formula	space group	system	method	remark	ΔE_sub [eV]
SnGe₅ (tin germanide)	P2₁/m	Ga substitutional on Sn, site fraction 1/8	LDA	doubtful: it includes the strain energy of another functional's geometry	-0.16
NiSiP₂	P3m1	Sb substitutional on Si, site fraction 1/9	GGA-PBEsol	-	1.22
Ni3InN	Pm-3m	Cd substituting for In, 1 in 8	HSE	-	0.34
HfNbTe4	P-3m1	Al substituting for Nb, 1 in 4	r2SCAN+D3(BJ)	-	0.64
intermetallic V₂MoMn	Fm3̄m	Zn substitutional on Mn, site fraction 1/8	AM05	doubtful: it includes the strain energy of another functional's geometry	1.05
Au₂GaTe₃ (gold gallium telluride)	Cc	I substitutional on Te (site 3 of 3), site fraction 1/18	r²SCAN	-	-0.19
intermetallic Ba₃Zn₃Ga	P1̄	Sr substitutional on Ba (7-fold site), site fraction 1/12	PET-OMAD-S (machine-learned potential)	-	-0.04
intermetallic Ca₂PdAu₃In₂	P3m1	Ba substitutional on Ca (14-fold site), site fraction 1/8	r2SCAN+SOC	doubtful: it includes the strain energy of another functional's geometry	0.84